amorphous In-Ga-Zn oxide (In:Ga:Zn = 3:1:1), O atom (bonded to 1 In, 1 Ga and 1 Zn at 1.82 to 2.17 Å), defect-free, quenched sample 6 by r2SCAN with semicore states (remark: such values missed their lab check; a learned potential made the glass) => quadrupole coupling C_Q of ¹⁷O 4.74 MHz
clean rhenium (0001) surface, ordered monolayer of the amine C6H7N (R-NH2 → RNH2*, R = phenyl) by optB88-vdW on rev-vdW-DF2 geometries (remark: this kind of calculation missed its lab check; at one density or more, not every molecule is bonded to the surface; at one density or more, a ring has leant over, and binds through its carbons) => packing density with the lowest energy per molecule (out of 3.81, 4.36 and 5.08) 3.81 molecules/nm²
hydrogen-free a-SiOC containing 9 at.% carbon (Si42C10O64 cell), reaction Si-C + H2S → Si-SH + H-C of one molecule with one Si-C bond, for a single 1.97 Å bond picked because its product lies low, with 3 O and 1 C on the attacked Si and 4 Si on the leaving C, at 100°, 110° and 111° to the bond by r2SCAN+rVV10 (remark: this method missed its lab check on reaction energies; the glass is a bond-switching model) => free energy of reaction (each gas at 1 bar, 25 °C) -1.38 eV, free energy of reaction (each gas at 1 bar, 400 °C) -0.77 eV, free energy of reaction (each gas at 1 bar, 900 °C) 0.01 eV
Hf0.5Zr0.5O2 (polar orthorhombic, No. 29) doped with Al on 6.25% of cation sites and Cl on 3.12% of anion sites, zero pressure, single Hf15Zr15Al2O62Cl2 SQS realization, uniform (no nucleation or domain walls) switching via Pbcm with through-plane O displacement past the cations by r2SCAN+rVV10 (remark: not checked against measurements) => switching barrier 132.3 meV per formula unit, energy of the reversed state relative to the start, with the dopants left in place 0.5 meV per formula unit, spontaneous polarization (half the charge switched along c) 73.7 μC/cm²
rutile TiO2 (P4_2/mnm), Mo at an interstitial site by r2SCAN meta-GGA (remark: the spin is unsure; a lower state may be missing) => unpaired electrons (charge +2) 2, unpaired electrons (charge +1) 1, unpaired electrons (charge 0) 0.0, local moment on the Mo atom (charge +2, in its PAW sphere) 1.43 μB, local moment on the Mo atom (charge +1, in its PAW sphere) 0.87 μB
corundum-type Ga2O3, substitutional As on the O site by r2SCAN meta-GGA => unpaired electrons (charge +7) 0.0
trigonal Ta2C (P-3m1), substitutional Os on the C site by RPBE on r2SCAN geometries (remark: not checked against measurements) => solution energy (against bulk Os and diamond) 7.33 eV
gaseous ZrF2Cl2, name: dichlorodifluorozirconium by binary-encounter-Bethe (BEB) theory on G0W0 levels//ωB97X-D3(BJ) (remark: not checked against measurements) => total electron-impact ionization cross section at 200 eV 10.2 Å², total electron-impact ionization cross section at 500 eV 6.22 Å², total electron-impact ionization cross section at 1000 eV 3.83 Å²